LAK on r²SCAN geometries gives an O atom (bonded to 1 In, 1 Ga and 1 Zn at 1.83 to 2.07 Å) in low-density amorphous InGaZnO4 (5.53 g/cm³) (sample 6, generated by quenching, no defect introduced) (remark: such values missed their lab check; a learned potential made the glass) a ¹⁷O quadrupole coupling C_Q (eQV_zz/h) of 4.71 MHz.